formula  symmetry  case  method  remark  result
InGaZnO4 (indium gallium zinc oxide)  P2/m  H-O pair (H_i–O_i), Ga and Zn ordered in rows, charge +1, on the O site with 1 Ga at 1.94 Å and 3 In at 2.21 to 2.23 Å, atom: O with 1 H at 0.99 Å, 2 Ga at 2.00 to 2.02 Å, 1 Zn at 2.16 Å and 1 O at 2.57 Å, 1.0 Å from the defect  r2SCAN ΔSCF  such values missed their lab check  ΔEB(O 1s) relative to the same site in the perfect lattice 2.27 eV; ΔEB(O 1s) relative to the perfect-crystal O site average 2.53 eV; initial-state O 1s binding-energy shift with respect to the corresponding site in the pristine crystal 1.80 eV; core-hole screening component of the oxygen 1s XPS chemical shift vs. the same crystallographic site in the defect-free crystal 0.47 eV
α-cristobalite SiO2(101) slab with single (Q3) silanols at a coverage of 4.9 nm⁻²  -  O atom (in C6H17HfN2O2; bonded to O and Hf) of the adsorbed product of the step O-Hf(NEtMe)3* + H2O2 → O-Hf(NEtMe)2(OOH)* + HNEtMe (earlier: Hf(NEtMe)4 binds at O-H and loses NEtMe as HNEtMe), adsorbate coverage of 0.61 per nm²  HSE06 ΔSCF on r2SCAN+rVV10 geometries  not checked against measurements; the product may have lower forms; less sure, as electrons probably drifted into a level that the hole pulls down  shift in oxygen 1s binding energy from that of oxygen bonded to hydrogen and oxygen in H2O2 vapor -3.07 eV
β-Ga2O3  C2/m  vanadium (V, which isn't a vacancy) on Ga's site, charge +2, on the Ga site with 4 O at 1.84 to 1.87 Å, atom: O with 1 V at 1.73 Å and 2 Ga at 1.93 to 2.12 Å, 1.7 Å from the defect  HSE06 ΔSCF on r2SCAN geometries  such values missed their lab check  ΔEB(O 1s) relative to the same site in the perfect lattice 1.52 eV; ΔEB(O 1s) relative to the perfect-crystal O site average 1.65 eV
amorphous SiO2 on amorphous InGaZnO4  -  O atom (bonded to 1 H at 1.01 Å, 1 Ga at 1.90 Å and 1 In at 2.17 Å; bonded to the added H; 6.8 Å into the amorphous InGaZnO4 from the interface) at an O vacancy with added H (charge +3; 6.3 Å into the amorphous InGaZnO4 from the interface) in a stack  PBEsol ΔSCF on HSE06 geometries  atoms' shifts narrowly missed their lab check; one small model of the interface; includes a wider rearrangement of the stack; atoms move off their sites; the passivant doesn't stay bonded at the defect  change in the same atom's O 1s binding energy on introducing the defect 2.32 eV; initial-state part of the defect-induced O 1s BE shift (same atom, with vs. without the defect) 1.49 eV; screening part of the defect-induced O 1s core-level shift (same atom, with vs. without the defect) 0.83 eV
amorphous mixed oxide of indium, gallium and zinc in the atomic proportions 3:1:1  -  O atom (neighbours Ga at 1.87 Å (which has 4 O), Zn at 1.92 Å (4 O), In at 2.10 Å (5 O), Zn at 2.31 Å (4 O)), non-defective cell, melt-quench realization 3  HSE06 ΔSCF on r2SCAN geometries  not checked against measurements; a learned potential made the glass  O 1s BE shift vs. mean O BE of the defect-free film 0.66 eV
amorphous mixed oxide of indium, gallium and zinc in the atomic proportions 2:1:2  -  O atom (neighbours Zn at 1.97 Å (which has 4 O), Zn at 2.04 Å (5 O), In at 2.11 Å (5 O), In at 2.18 Å (6 O)), non-defective cell, melt-quench realization 4  LAK ΔSCF on r2SCAN geometries  not checked against measurements; a learned potential made the glass  O 1s BE shift vs. mean O BE of the defect-free film 0.14 eV
amorphous SiO2 with an orthorhombic Hf0.5Zr0.5O2(100) overlayer  -  O atom (bonded to 2 Hf at 1.97 to 2.64 Å and 1 Zr at 2.03 Å; 2.7 Å from the defect's centre; 3.1 Å into the orthorhombic Hf0.5Zr0.5O2 from the interface) at an O vacancy (charge 0; 5.7 Å into the orthorhombic Hf0.5Zr0.5O2 from the interface) in a stack  r2SCAN ΔSCF on HSE06 geometries  atoms' shifts narrowly missed their lab check; one small model of the interface; the alloy is an ordered stand-in  core-level O 1s binding-energy shift (relative to the mean line inside the orthorhombic Hf0.5Zr0.5O2 without the defect) -0.66 eV
0.25 ML O(fcc)/Ir(111)-(2×2)  -  O atom (bonded to H, and to Ir of the surface) of intact adsorbed OH, adsorbate coverage of 0.98 per nm²  r2SCAN ΔSCF on r2SCAN+rVV10 geometries  not checked against measurements  O 1s CLS relative to O coordinated to 2 H in an isolated H2O molecule, with the pre-adsorption surface work function added -4.76 eV; initial-state O 1s binding energy shift (vs. O bound to 2 H in gaseous H2O, work function of the adsorbate-free surface added) 0.72 eV; screening contribution to the O 1s binding energy shift with respect to O bound to 2 H in gaseous H2O, with the work function of the adsorbate-free surface added -5.48 eV
La-incorporated HfO2/SiO2 on Si(001)  -  O atom (bonded to 1 Si at 1.61 Å and 1 Hf at 1.96 Å with an angle of 133°; 1.3 Å into the amorphous SiO2 from the SiO2/HfO2 interface nearest the channel's lower face) in a stack  PBEsol ΔSCF on HSE06 geometries  atoms' shifts narrowly missed their lab check; one small model of the interface  O 1s binding energy minus its mean inside the amorphous SiO2 on the top side of the channel -1.07 eV; O 1s initial-state shift with respect to the average binding energy in the interior of the amorphous SiO2 on top of the channel -0.55 eV; O 1s final-state shift vs. the mean peak position inside the a-SiO2 on the channel's top face -0.52 eV
amorphous In-Ga-Zn oxide (In:Ga:Zn = 1:1:4)  -  O atom (neighbours Ga at 1.81 Å (which has 3 O), Zn at 1.99 Å (5 O), In at 2.12 Å (5 O); 2.75 Å from the defect) at an O vacancy holding two H (charge 0; as two H on metals; the missing O was bonded to 1 Ga and 2 Zn; nearest metals Zn at 1.8 Å, Zn at 1.9 Å, Ga at 2.4 Å, Zn at 3.3 Å and Ga at 3.3 Å)  r2SCAN ΔSCF  not checked against measurements; a learned potential made the glass  O 1s BE shift vs. mean O BE of the defect-free film -0.41 eV
a-InGaO (In:Ga = 2:1)  -  O atom (neighbours Ga at 1.89 Å (which has 4 O), Ga at 1.93 Å (4 O), In at 2.17 Å (5 O), In at 2.56 Å (5 O); 1.69 Å from the defect) at an O vacancy (charge +2; the missing O was bonded to 3 In and 1 Ga; nearest metals In at 2.1 Å, Ga at 2.1 Å, In at 2.4 Å, In at 2.7 Å and Ga at 3.1 Å)  LAK ΔSCF on r2SCAN geometries  not checked against measurements; a learned potential made the glass; without the cell's charged background, about 0.2 eV higher per unit of positive charge  O 1s BE shift vs. mean O BE of the defect-free film 1.30 eV
Si (elemental silicon)  -  Al-O pair (Al_Si–O_i), charge -1, atom: O with 1 Si at 1.59 Å and 1 Al at 1.69 Å, part of the defect  HSE06 ΔSCF on r2SCAN geometries  such values missed their lab check; one k-point can split like atoms by about 0.3 eV  ΔEB(O 1s) relative to O_i (q = 0) -1.40 eV
C-type yttrium(III) oxide  -  N-vacancy pair (N_O–V_O), charge -1, atom: O with 4 Y at 2.25 to 2.29 Å, 3.2 Å from the defect  r2SCAN ΔSCF  such values missed their lab check  O 1s XPS chemical shift relative to the defect-free host -0.36 eV; O 1s initial-state CLS vs. defect-free bulk -0.35 eV; final-state relaxation contribution to the O 1s BE shift from the perfect-lattice value -0.01 eV
α-aluminium oxide  -  interstitial Ru atom (Ru_i), charge +2, atom: O with 4 Al at 1.89 to 2.07 Å and 1 Ru at 2.05 Å, 2.0 Å from the defect  PBEsol ΔSCF on r2SCAN geometries  such values missed their lab check  O 1s XPS chemical shift relative to the defect-free host 1.23 eV
monoclinic zirconium oxide  P21/c  Mg-vacancy pair (Mg_Zr–V_O), charge 0, on the O site with 3 Zr at 2.05 to 2.16 Å, atom: O with 3 Zr at 2.10 to 2.23 Å and 1 Mg at 2.23 Å, 2.2 Å from the defect  PBEsol ΔSCF on r2SCAN geometries  such values missed their lab check  ΔEB(O 1s) relative to the same site in the perfect lattice -0.49 eV; ΔEB(O 1s) relative to the perfect-crystal O site average -0.26 eV
amorphous mixed oxide of indium, gallium and zinc in the atomic proportions 2:2:1  -  hydroxyl's O at interstitial H (charge +1)  LAK ΔSCF on r2SCAN geometries  a learned potential made the glass; without the cell's charged background, about 0.2 eV higher per unit of positive charge; some sites include a lasting rearrangement of the glass  mean O 1s binding energy of 32 sites minus that of all O atoms in the defect-free film 1.53 eV; O 1s core-level binding energy shift relative to the O average in the defect-free film (minimum over 32 sites) 0.84 eV; ΔBE(O 1s) relative to the O mean in the defect-free film (max of 32 sites) 2.38 eV; O 1s ⟨ΔEb⟩ over the 3 sites with bonds to 2 Ga (zero at the mean O binding energy of the film without defects) 1.69 eV; site-averaged oxygen 1s core-electron binding energy shift (ΔCEBE) for the 3 sites bonded to 1 gallium and 1 zinc atoms, relative to the oxygen mean in the defect-free film 1.50 eV; site-averaged oxygen 1s core-electron binding energy shift (ΔCEBE) for the 3 sites bonded to 2 indium and 1 gallium atoms, relative to the oxygen mean in the defect-free film 2.02 eV